- O vacancy near the a-HfO2/monolayer-WS2 interface, 4.2 Å inside amorphous HfO2 from interface 1, site coordinated by 3 Hf, Fermi level at the valence band maximum of single-layer WS2, relative to O2 molecules: HSE06+D3(BJ) (remark: one site in one model; a lower structure may be missing; not checked against measurements) E_f (q = +2) 1.64 eV
- nitrogen incorporated in place of oxygen in an amorphous oxide of In, Ga and Zn in the atomic ratio 3:2:1, site bonds in the undoped host: Ga–O 1.82 Å, Zn–O 1.88 Å, In–O 2.14 Å, E_F = E_VBM + E_g, atomic references ½N2 and ½O2: HSE06 (relaxed in HSE06) (remark: a learned potential made the glass; not checked against measurements, and a related check on crystals missed; one site in one model) E_f (q = +1) 4.45 eV, E_f (q = 0) 4.48 eV
- SiH3 adsorbed on Cl-precovered Rh(111) with 6.0 Cl atoms per nm², simulation cell of 1.01 nm² in the surface plane: RPBE//rev-vdW-DF2 (remark: the same calculation in rev-vdW-DF2 missed its lab check on clean surfaces; a bond is so stretched that an adsorbate may be little more than its pieces; an adsorbed state may be short-lived) formation energy with SiH4(g) and H2(g) as reference states -0.95 eV
- nitrogen incorporated in place of oxygen in an amorphous oxide of In, Ga and Zn in the atomic ratio 5:1:6, O site, d(O–Zn) = 1.90, 1.93 Å and d(O–In) = 2.09 Å in the pristine structure, E_F = E_CBM, chemical potentials from ½N2 and ½O2: HISS (remark: a learned potential made the glass; not checked against measurements, and a related check on crystals missed; one site in one model) E_f (q = +1) 6.04 eV, E_f (q = -1) 3.90 eV
- CH2NH2 adsorbate on PtSi(011) with Si termination, indexed with axes b < a < c: r2SCAN+rVV10//rev-vdW-DF2 (remark: the same calculation in rev-vdW-DF2 missed its lab check) formation energy E_f with respect to gaseous CH4, NH3 and H2 0.08 eV
- Ru(PF3)4/Ru(0001): optB88-vdW//rev-vdW-DF2 (remark: the same calculation in rev-vdW-DF2 missed its lab check; some starts fell apart, so it may be short-lived) E_f (vs. Ru(s), HF(g), PH3(g), H2(g)) -10.09 eV
- fluorine substituting for oxygen in amorphous gallium zinc oxide with Ga:Zn = 1:5, O site, d(O–Ga) = 1.80, 1.82 Å and d(O–Zn) = 1.96 Å in the pristine structure, E_F = E_CBM, chemical potentials from ½F2 and ½O2: HSE06 (relaxed in HSE06) (remark: a learned potential made the glass; not checked against measurements; one site in one model; the ion has left its site, so it's more like an interstitial near a neutral vacancy) E_f (q = -1) 0.42 eV
- interstitial oxygen in amorphous gallium zinc oxide (Ga:Zn = 2:1), at a site where it rests at charge 0 as a peroxide ion, with O bonded to Ga at 1.92 Å, Zn at 1.96 Å, and O bonded to Ga at 1.87 Å, Fermi level at the conduction band minimum, against ½O2: DD-PBE0 (remark: a learned potential made the glass; not checked against measurements, and a related check on crystals missed; one site in one model) E_f (q = 0) 1.30 eV, E_f (q = -2) -3.56 eV
- adsorbed atomic N on Si-terminated tetragonal-phase MoSi2(112) precovered with 16.9 × 10¹⁴ Si atoms/cm², simulation cell of 1.24 nm² in the surface plane: r2SCAN+rVV10//rev-vdW-DF2 (remark: the same calculation in rev-vdW-DF2 missed its lab check on clean surfaces; the surface itself rearranges; the layer rearranges into a lower form than its reference; the layer has a lower arrangement that the search missed) formation energy with NH3(g) and H2(g) as reference states 0.14 eV, change in adsorption energy relative to the clean surface (positive = weaker binding) 0.17 eV
- CH(ads) on RhAl(110) with Al/Rh termination: r2SCAN+rVV10//rev-vdW-DF2 (remark: the same calculation in rev-vdW-DF2 missed its lab check) formation energy with CH4(g) and H2(g) as reference states 1.83 eV
- OH adsorbed on Ir(111) precovered with 5.8 O per nm², 1.03 nm² cell: RPBE//rev-vdW-DF2 (remark: the same calculation in rev-vdW-DF2 missed its lab check on clean surfaces) formation energy with H2O(g) and H2(g) as reference states 0.61 eV, change in adsorption energy relative to the clean surface (positive = weaker binding) -0.06 eV
- nitrogen substituting for oxygen in amorphous indium zinc oxide with In:Zn = 2:1, at an O site originally bonded to Zn at 1.87 Å, In at 2.04 Å, Zn at 2.05 Å, Fermi level at the conduction band minimum, against ½N2 and ½O2: HSE (remark: a learned potential made the glass; not checked against measurements, and a related check on crystals missed; one site in one model) E_f (q = +1) 4.72 eV, E_f (q = -1) 4.39 eV
- chlorine substituting for oxygen in amorphous InGaZnO4 with a low density of 4.75 g/cm³, E_F at CBM, vs. ½Cl2 and ½O2, original O-site coordination: 1 Ga (1.82 Å) + 2 In (2.06, 2.11 Å): DD-PBE0 (remark: a learned potential made the glass; not checked against measurements; one site in one model; the ion has left its site, so it's more like an interstitial near a neutral vacancy) E_f (q = -1) 1.58 eV
- CCC(ads) on Al3Sc(111) with Al/Sc termination: optB88-vdW//rev-vdW-DF2 (remark: the same calculation in rev-vdW-DF2 missed its lab check) formation energy with CH4(g) and H2(g) as reference states 4.82 eV
- interstitial H atom near the interface of a Si3N4 layer on Si(001), 4.3 Å into the amorphous Si3N4 from interface 2, bonded to 1 N at charge +1, bonded to 1 Si at charge -1, Fermi level at the VBM of Si, against H2 molecules: r²SCAN (remark: one site in one model; not checked against measurements) E_f (q = +1) -0.15 eV, E_f (q = 0) 2.17 eV, E_f (q = -1) 1.25 eV
- chlorine incorporated in place of oxygen in an amorphous oxide of In, Ga and Zn in the atomic ratio 1:2:1, site: O, original neighbors: Zn 1.93 Å, Zn 1.94 Å, Zn 2.01 Å, Ga 2.02 Å, Fermi level: CBM, reference states: ½Cl2 and ½O2: r²SCAN (remark: a learned potential made the glass; not checked against measurements; one site in one model) E_f (q = +1) 0.51 eV
- one added water molecule (whole or as two hydroxyls) in amorphous In-Zn oxide (In:Zn = 1:3), at a site beside a void where it rests at charge 0 as two hydroxyls, with O bonded to Zn at 2.01 Å, Zn at 2.04 Å, Zn at 2.06 Å, and O bonded to Zn at 2.04 Å, Zn at 2.08 Å, Zn at 2.09 Å, Fermi level at the conduction band minimum, against water vapour: r²SCAN (remark: a learned potential made the glass; not checked against measurements, and a related check on crystals missed; without dispersion; one site in one model) E_f (q = 0) -1.57 eV
- interstitial H near the interface of pseudomorphic Ge on Si(001), 2.7 Å into the Si from interface 1, bonded to 1 Ge + 1 Si at charge +1, bonded to 1 Si at charge -1, Fermi level at the VBM of Ge, against H2 molecules: HISS (remark: one site in one model; its depth differs with its charge; not checked against measurements) E_f (q = +1) 1.67 eV
- HCOO adsorbed on Mo(110) precovered with 7.1 F per nm², 1.12 nm² cell: rev-vdW-DF2 (remark: this method missed its lab check on clean surfaces; the layer rearranges into a higher form than its reference, and a lower one may exist) formation energy E_f with respect to gaseous H2O, CH4 and H2 0.24 eV, change in adsorption energy relative to the clean surface (positive = weaker binding) 0.39 eV
- SiBr3 adsorbed on W(110): r2SCAN+rVV10//rev-vdW-DF2 (remark: the same calculation in rev-vdW-DF2 missed its lab check; some starts fell apart, so it may be short-lived) formation energy E_f with respect to gaseous HBr, SiH4 and H2 -4.92 eV
- atomic carbon adsorbed on Al-terminated Al3Ta(110): RPBE//rev-vdW-DF2 (remark: the same calculation in rev-vdW-DF2 missed its lab check) formation energy with CH4(g) and H2(g) as reference states 2.94 eV
- Cu(cod) adsorbed on Cu(111), cod: 1,5-cyclooctadiene: RPBE//rev-vdW-DF2 (remark: the same calculation in rev-vdW-DF2 missed its lab check) energy of formation from Cu(s), CH4(g) and H2(g) 9.55 eV
- CHCO/Pt(111): rev-vdW-DF2 (remark: this method missed its lab check) formation energy E_f with respect to gaseous CH4, H2O and H2 2.41 eV
- CoH(PF3) adsorbed on Co/Si-terminated CoSi(100): RPBE//rev-vdW-DF2 (remark: the same calculation in rev-vdW-DF2 missed its lab check) E_f (vs. Co(s), HF(g), PH3(g), H2(g)) -1.85 eV
- extra H atom at an interstitial site near the amorphous Al2O3/amorphous InGaZnO4 interface, 2.2 Å from interface 2 in a-InGaZnO4, bonded to 1 O for q = +1 and to 1 In for q = -1, E_F at the VBM of a-InGaZnO4, relative to H2 molecules: HSE (remark: one site in one model; not checked against measurements) E_f (q = +1) -3.24 eV, E_f (q = -1) 3.67 eV
- SiH3SiH2 adsorbed on the N(CH3)2-precovered, Si-terminated C54-TiSi2(111) surface (3.7 N(CH3)2/nm²), simulation cell of 1.36 nm² in the surface plane: r2SCAN+rVV10//rev-vdW-DF2 (remark: the same calculation in rev-vdW-DF2 missed its lab check on clean surfaces) formation energy with SiH4(g) and H2(g) as reference states -0.14 eV, change in adsorption energy relative to the clean surface (positive = weaker binding) 0.39 eV
- SiH2OCH(CH2N(CH3)2)(CH3) adsorbed on Ni/Si-terminated NiSi(010) (axes b < a < c): rev-vdW-DF2 (remark: this method missed its lab check) formation energy with respect to gaseous CH4, NH3, H2O, SiH4 and H2 1.87 eV
- NH adsorbed on Si-terminated Mo5Si3(110): r2SCAN+rVV10//rev-vdW-DF2 (remark: the same calculation in rev-vdW-DF2 missed its lab check) formation energy with NH3(g) and H2(g) as reference states -0.91 eV
- adsorbed AlH on Al-terminated θ-CuAl2(001): RPBE//rev-vdW-DF2 (remark: the same calculation in rev-vdW-DF2 missed its lab check) formation energy relative to Al(s) and H2(g) 0.04 eV
- CCCHCC(ads) on CoAl(110) with Al/Co termination: r2SCAN+rVV10//rev-vdW-DF2 (remark: the same calculation in rev-vdW-DF2 missed its lab check; the slab's lower magnetic state isn't used) formation energy with CH4(g) and H2(g) as reference states 7.49 eV
- O at an interstitial site in amorphous In-Ga-Zn oxide (In:Ga:Zn = 2:1:1 at. ratio), at a site where it rests at charge 0 as a peroxide ion, with O bonded to In at 2.25 Å, In at 2.38 Å, In at 2.43 Å, and O bonded to In at 2.27 Å, Ga at 2.34 Å, In at 2.47 Å, Fermi level at the conduction band minimum, against ½O2: HSE06 (relaxed in HSE06) (remark: a learned potential made the glass; not checked against measurements, and a related check on crystals missed; one site in one model) E_f (q = 0) 0.73 eV
- H at an interstitial site in amorphous In-Ga-Zn oxide (In:Ga:Zn = 2:1:2 at. ratio), mean of 3 sites, hydroxyl O bonded to 1 In + 1 Zn, E_F = E_CBM, relative to ½H2: HSE (remark: a learned potential made the glass; not checked against measurements) E_f (q = +1) -0.69 eV